According to DFT (r2SCAN), LiSiB in F-43m has a ΔEf of -0.2 eV atom⁻¹.